Computed values

| compound | system | method | remark | result |
|---|---|---|---|---|
| bare Au(111) | ordered monolayer of the alkyne C8H6 (R-C≡CH → RCC* + ½ H2, R = phenyl), 3.43 molecules per nm², 1 per cell | r2SCAN+rVV10 on rev-vdW-DF2 geometries | this kind of calculation missed its lab check; such changes were mostly too negative; without the herringbone reconstruction | change in work function on coating -1.81 eV |
| CaMgSi2O6 glass | reaction Ca-O + NH3 → Ca-NH2 + H-O of one molecule with one Ca-O bond, at one 2.41 Å bond picked as typical, with the attacked Ca bonded to 7 O, and the leaving O to 1 Si and 3 Ca at angles of 98°, 101° and 161° to the bond | transition-state theory on r2SCAN+rVV10 | not checked against measurements; a learned potential made the glass; other bonds change too; the search is unsure in glasses with a metal; the attacked bond doesn't fully break; no tunnelling or back reaction | log10 of the rate constant in s⁻¹ (once the molecule is beside the bond, 400 °C) 2.8; log10 of the rate constant in s⁻¹ (once the molecule is beside the bond, 900 °C) 7.3 |
| (110)-oriented silicon with hydrogen surface termination outside the reaction site | band of the torsion of SiH bonded to Si (mixed with the bend of H bonded to two Si; one mode per cell) at the reacting site after the step SiH2CH3* → SiH* + CH4(g) (at two bonded surface atoms (Si-SiH2CH3 and Si-H)), 1.3 nm² cell | GGA-PBEsol | not checked against measurements; the product may have lower forms | infrared intensity (per cell, field normal to the surface) 0.7 km/mol |
| reaction Ti(CH3)2Cp2* → Ti(CH3)Cp2* + CH3* on Si-terminated C54-TiSi2(111) precovered with 2.8 (Cp) per nm² | 1.82 nm² cell | RPBE//rev-vdW-DF2 | any barrier to entering the layer is left out; no saddle, and the path may rise further | energy of the proposed path's top relative to the gas-phase reactant 1.03 eV |
| GaN | Cd–Si defect pair (Cd_{Ga}–Si_{Ga}), charge +1, spin 1/2, about C1 symmetry, nucleus: Ga with 4 N at 1.92 to 1.99 Å, 1.95 Å from the atom with the most spin | HSE06 | the isotropic part lacks core polarization | principal ⁶⁹Ga hyperfine value (smallest in size) -92.6 MHz; principal ⁶⁹Ga hyperfine value (middle in size) -96.1 MHz; principal ⁶⁹Ga hyperfine value (largest in size) -97.5 MHz |
| amorphous gallium-zinc oxide (2:1 Ga:Zn) | Ga atom (bonded to 4 O; 3.90 Å from the defect) at an O vacancy holding two H (charge +2; as one H on metal and a hydroxyl; the missing O was bonded to 2 Ga and 2 Zn; nearest metals Ga at 1.9 Å, Zn at 1.9 Å, Ga at 2.4 Å, Zn at 2.5 Å and Zn at 3.3 Å) | LAK on r2SCAN geometries | such values missed their lab check; a learned potential made the glass | quadrupole coupling C_Q of ⁷¹Ga 24.1 MHz |
| BOC(CH3)(CHC(CH3)(O))(a) fragmentation to acac(a) + B(a) on (111)-oriented molybdenum | acac: acetylacetonate | rev-vdW-DF2 | not checked against measurements | reaction energy (each species adsorbed separately) -0.12 eV |
| Hf0.5Zr0.5O2:Ce (Pca2₁, Ce on 6.25% of cation sites) | (001) film at +3% biaxial strain, one quasi-random Hf15Zr15Ce2O64 cell, uniform polarization reversal through the tetragonal structure | r²SCAN | not checked against measurements; the tetragonal structure is no minimum here, so the path may pass by others | energy of the reversed state relative to the start, with the dopants left in place 3.2 meV per formula unit; spontaneous polarization (half the charge switched along c) 34.5 μC/cm² |
| the reaction Ir(acac)3* → Ir(acac)2* + acac* on Ir(111) precovered with 3.7 CH3 per nm² | 1.61 nm² cell, acac: acetylacetonate | r2SCAN+rVV10//rev-vdW-DF2 | the same calculation in rev-vdW-DF2 missed its lab check on clean surfaces' barriers; any barrier to entering the layer is left out; DFT didn't follow the whole path | energy of the transition state relative to the gas-phase reactant -0.90 eV |
| α-cristobalite SiO2(101) surface with 4.9 single silanol groups per nm² | band of the O-H stretch of weakly hydrogen-bonded OH bonded to Si (the lower in wavenumber of 2 such; one mode per cell) at the reacting site before the step O-H* + RuCp2 → O-Ru(C5H5)* + CpH, 1.6 nm² cell | r2SCAN+rVV10 | such values missed their lab check in r2SCAN+rVV10; rough for a hydrogen-bonded group | anharmonic wavenumber (Morse estimate) 3500 cm-1 |
| amorphous oxide with a metal composition of In:Ga:Zn = 1:3:2 | O atom (bonded to 2 Ga and 1 Zn; 2.55 Å from the defect) (the lower in coupling of 2 such) at interstitial H (charge -1; as H on metal; nearest metals Ga at 1.8 Å, In at 2.1 Å, Ga at 2.5 Å, Zn at 2.6 Å and Ga at 2.6 Å) | LAK on r2SCAN geometries | such values missed their lab check; a learned potential made the glass; usually not the lowest form at this charge | quadrupole coupling C_Q of ¹⁷O 5.23 MHz |
| shorted FeCAP made of (001)-oriented Pca21 ZrO2 and (111)-oriented, titanium-terminated TiN electrodes | 8 cation planes thick, rock-salt TiN strained to fit the film, abrupt single-domain model, polarization counted from cubic fluorite, with 1/2 O added and 1/2 H added for each outermost cation at its top interface, polarized away from the top interface, at the interface that the polarization points away from | r2SCAN+rVV10 | not checked against measurements | areal density of contacts from the film's Zr to the electrode's Ti 22.5 per nm²; shortest length of contacts from the film's Zr to the electrode's Ti 3.11 Å; mean length of contacts from the film's Zr to the electrode's Ti 3.42 Å |